## Cu2SiTe4 in I-42m
r2SCAN+rVV10 results
wavelength of the reflectance dip: 640 nm
reflectivity at the bottom of the spectral dip: 13 %

## orthorhombic Cs₂RbMgH₅ in Immm, no. 71
DFT (r2SCAN) results
c-axis hole effective mass: 0.78 m0
hole effective mass along b: 1.3 m0
hole mass along the a-axis: 6.7 m0

## C14 Laves phase SmRu₂
DFT (r2SCAN) results
average atomic basin volume of samarium from Bader analysis: 16.9 Å³
average atomic basin volume of ruthenium from Bader analysis: 18.7 Å³

## monoclinic C₂₀H₂₈MgNa₂O₂₆ in C2/m, no. 12
r2SCAN+rVV10 results
formation energy per atom: -0.96 eV atom⁻¹

## tetragonal Ta₄Co₄Ir₅ in I4/m, no. 87
DFT (r2SCAN) results
density of states at the Fermi level with spin-orbit coupling: 0.27 per eV per atom
cohesion energy calculated with SO coupling: 6.64 eV atom⁻¹

## Ba4TiAs4 in P-43n
DFT (r2SCAN) results
r2SCAN gap without SOC: 1.30 eV

## monoclinic Ca₂CuP₂ in C2/m, no. 12
DFT (r2SCAN) results
ε′(633 nm): 12
imaginary part of the dielectric function at 633 nm: 6.6

## tetragonal SrMn₂C₂ in I4/mmm, no. 139
DFT (r2SCAN) results
nearest-neighbour bond length d(Mn–C): 1.99 Å
nearest-neighbour bond length d(Sr–C): 3.05 Å

## tetragonal V₂MoRu₃ in P4/mmm, no. 123
DFT (r2SCAN) results
V 3d partial density of states at the Fermi level per eV per V atom: 1.32
Mo 4d partial density of states at the Fermi level per eV per Mo atom: 0.59
Ru 4d partial density of states at the Fermi level per eV per Ru atom: 0.55

## rhombohedral MgAu₁₂Al₆ in R3̄, no. 148
DFT (r2SCAN) results
resistivity–mean free path product along the worst axis: 19.4 ×10⁻¹⁶ Ω m²

## Tm3AuO6 in P-1
DFT (r2SCAN) results
average Bader charge of Tm: 2.20 e
average Bader charge of Au: 1.13 e
average Bader charge of O: -1.29 e

## trigonal MgHgS₂ in P3m1, no. 156
r2SCAN shifted to the HSE06 gap results
computed absorption onset relative to the band gap: 0.05 eV
absorption threshold for vertical transitions at α = 10 μm⁻¹: 3.04 eV
589 nm absorption coefficient due to k-conserving transitions: 3.9 per μm
ideal PCE at 0.5 μm absorber thickness (direct transitions only): 25.6 %

## monoclinic C₆H₈KN₅O₂ in C2/c, no. 15
r2SCAN+rVV10 results
electron band mass: 9.70 m0

## Bi2FeF8 in C2/m
hybrid DFT (HSE06) results
computed band-gap energy: 3.12 eV

## Pt2NbGe in Pmma
DFT (r2SCAN) results
electric field gradient (EFG) Vzz at niobium nuclei: -3.81 ×10²¹ V/m²
EFG asymmetry parameter η at the Nb site: 0.44
absolute value of eQV_zz/h at the niobium nucleus: 29.5 MHz
maximum niobium nuclear quadrupole resonance (NQR) frequency: 4.84 MHz
electric field gradient (EFG) Vzz at germanium nuclei: -9.56 ×10²¹ V/m²
EFG asymmetry parameter η at the Ge site: 0.24

## monoclinic La₈AuZn₂ in C2/m, no. 12
DFT (r2SCAN) results
interband part of Im ε(ω) at a photon energy of 0.5 eV: 94
interband part of Im ε(ω) at a photon energy of 0.75 eV: 68
interband part of Im ε(ω) at a photon energy of 1 eV: 50
interband part of Im ε(ω) at a photon energy of 1.25 eV: 41
interband part of Im ε(ω) at a photon energy of 1.5 eV: 36
interband part of Im ε(ω) at a photon energy of 2 eV: 23